Calculated properties

Task: estimate the r2SCAN meta-GGA result for the Cd_Ga-S_N associate in wurtzite GaN (charge 0, Cs symmetry, local vibrational mode: the 3rd highest of 3, mainly a stretch of Cd-S, in a phonon gap) (remark: its lab check passed, but had no case like this).
Answer: isotope shift of the harmonic wavenumber (³⁴S in place of ³²S at the defect's S) -8.0 cm-1